Simulation summary

a shorted capacitor of wurtzite Al0.67Sc0.33N (0001) on Pt(111) and under Ti(0001) (8 cation planes thick, ordered alloy with zigzag chains of the rarer cation, fcc Pt and hcp Ti strained to fit the film, single domain) was studied in RPBE on r2SCAN+rVV10 geometries (remark: not checked against measurements; an electrode reconstructed; an interface reacted; such voltages were far off in lab checks, mostly with the wrong sign), where its internal bias voltage at zero displacement field (top minus bottom electron barrier height) equals -0.79 V.
Within LDA on r2SCAN+rVV10 geometries, an MFM capacitor at V = 0 (film: Pca21 ZrO2 (001), both electrodes: W (110)) (8 cation planes thick, bcc W strained to fit the film, abrupt single-domain model, polarization counted from cubic fluorite, with 1/2 O removed and 1/2 F added for each outermost cation at its top interface) (remark: not checked against measurements; such voltages were far off in lab checks, mostly with the wrong sign) is found to have an internal bias voltage at zero displacement field (top minus bottom electron barrier height) of -0.25 V.
a ferroelectric o-phase (Pca21) Hf0.5Zr0.5O2 (001) layer between two grounded Ti-terminated TiN (111) contacts (8 cation planes thick, ordered alloy, rock-salt TiN strained to fit the film, abrupt single-domain model, polarization counted from cubic fluorite, with Zr in place of all the outermost cations at its top interface) was studied in LDA on r2SCAN+rVV10 geometries (remark: not checked against measurements; a band edge may be pinned at the Fermi level; electrons in the film probably pin an interface's barrier; such voltages were far off in lab checks, mostly with the wrong sign), where its internal bias voltage at zero displacement field (top minus bottom electron barrier height) equals 0.08 V.
Within r2SCAN+rVV10, a ferroelectric o-phase (Pca21) HfO2 (001) layer between two grounded Ti-terminated TiN (111) contacts (8 cation planes thick, rock-salt TiN strained to fit the film, abrupt single-domain model, polarization counted from cubic fluorite, with 1/2 O added for each outermost cation at its top interface) (remark: not checked against measurements; such voltages were far off in lab checks, mostly with the wrong sign) is found to have an internal bias voltage at zero displacement field (top minus bottom electron barrier height) of -0.28 V.
a shorted Hf0.5Zr0.5O2 FeCAP (Pca21 phase, (001) orientation) with RuAl(110) on both sides (8 cation planes thick, ordered alloy, CsCl-type RuAl strained to fit the film, abrupt single-domain model, polarization counted from cubic fluorite, with 1 O removed for each outermost cation at its top interface) was studied in TASK on r2SCAN+rVV10 geometries (remark: not checked against measurements; such voltages were far off in lab checks, mostly with the wrong sign), where its internal bias voltage at zero displacement field (top minus bottom electron barrier height) equals -0.85 V.
a ferroelectric o-phase (Pca21) Hf0.5Zr0.5O2 (001) layer between two grounded O-terminated RuO2 (100) contacts (8 cation planes thick, ordered alloy, rutile RuO2 strained to fit the film, abrupt single-domain model, polarization counted from cubic fluorite, with 1/2 O added for each outermost cation at its top interface) was studied in RPBE on r2SCAN+rVV10 geometries (remark: not checked against measurements; sensitive to spin; such voltages were far off in lab checks, mostly with the wrong sign), where its internal bias voltage at zero displacement field (top minus bottom electron barrier height) equals 1.34 V.
an MFM capacitor at V = 0 (film: Pca21 ZrO2 (111), both electrodes: Ru (0001)) (6 cation planes thick, hcp Ru strained to fit the film, abrupt single-domain model, polarization counted from cubic fluorite, with 1 O removed for each outermost cation at its top interface) was studied in RPBE on r2SCAN+rVV10 geometries (remark: not checked against measurements; such voltages were far off in lab checks, mostly with the wrong sign), where its internal bias voltage at zero displacement field (top minus bottom electron barrier height) equals -0.30 V.